wurtzite Al0.75Sc0.25N in which Zn replaces 12.5% of the cations and 4.17% of the N sites are left vacant for charge compensation, stress-free, single Al30Sc12Zn6N46 special quasirandom structure, collective polarization reversal through the hexagonal-BN-like intermediate by r²SCAN -> P_sp (half the switching charge along c) 102.3 μC/cm²
scandium-doped wurtzite AlN (12.5% of cation sites), stress-free, single Al42Sc6N48 special quasirandom structure, collective polarization reversal through the hexagonal-BN-like intermediate by GGA-PBEsol -> P_sp (half the switching charge along c) 125.6 μC/cm²
wurtzite ZnO, (0001) film at 0% biaxial strain, uniform polarization reversal through the layered hexagonal structure by GGA-PBEsol -> P_sp (half the switching charge along c) 85.6 μC/cm²
wurtzite AlN with Sc on 33.3% of the cation sites, (0001) film at +2% biaxial strain, one quasi-random Al32Sc16N48 cell, uniform polarization reversal through the layered hexagonal structure by r²SCAN -> P_sp (half the switching charge along c) 96.8 μC/cm²
yttrium-doped wurtzite Al0.67Sc0.33N (8.33% of cation sites), (0001)-oriented film at 0% epitaxial strain, biaxial, one Al28Sc16Y4N48 special quasirandom structure, uniform switching through the hexagonal layered (h-BN-type) phase by r²SCAN+rVV10 -> P_sp (half the switching charge along c) 101.5 μC/cm², average relative displacement of anions and cations on polarization reversal 1.006 angstrom, effective charge per anion over the polarisation reversal path -3.03 e
Sc-substituted wurtzite AlN (50% of all cation sites) with neighboring c-plane cation layers filled one by one, zero stress, Al24Sc24N48 supercell, homogeneous polarization switching via the layered hexagonal phase by r²SCAN -> P_sp (half the switching charge along c) 112.4 μC/cm²
boron-doped wurtzite AlN (16.7% of cation sites), (0001)-oriented film at 0% epitaxial strain, biaxial, one Al40B8N48 special quasirandom structure, uniform switching through the hexagonal layered (h-BN-type) phase by DFT-LDA -> P_sp (half the switching charge along c) 144.5 μC/cm²
boron-doped wurtzite AlN (8.33% of cation sites), (0001)-oriented film at -1% epitaxial strain, biaxial, one Al44B4N48 special quasirandom structure, uniform switching through the hexagonal layered (h-BN-type) phase by r²SCAN+rVV10 -> P_sp (half the switching charge along c) 143.5 μC/cm², average relative displacement of anions and cations on polarization reversal 1.193 angstrom, effective charge per anion over the polarisation reversal path -2.95 e
magnesium-doped wurtzite ZnO (16.7% of cation sites), stress-free, single Zn40Mg8O48 special quasirandom structure, collective polarization reversal through the hexagonal-BN-like intermediate by GGA-PBEsol -> P_sp (half the switching charge along c) 84.2 μC/cm²
noncentrosymmetric orthorhombic Pca2₁ polymorph of ZrO2, +3% biaxially strained (111) film, homogeneous polarization reversal by polar/spacer layer interchange by r²SCAN (remark: not checked against measurements) -> P_sp (half the switching charge along c) 38.9 μC/cm²
wurtzite Al0.67Sc0.33N with Y on 2.08% of the cation sites, stress-free, one quasi-random Al31Sc16YN48 cell, uniform polarization reversal through the layered hexagonal structure by DFT-LDA -> P_sp (half the switching charge along c) 106.7 μC/cm²
gadolinium-doped wurtzite GaN (8.33% of cation sites), (0001)-oriented film at +3% epitaxial strain, biaxial, one Ga44Gd4N48 special quasirandom structure, uniform switching through the hexagonal layered (h-BN-type) phase by GGA-PBEsol -> P_sp (half the switching charge along c) 115.2 μC/cm²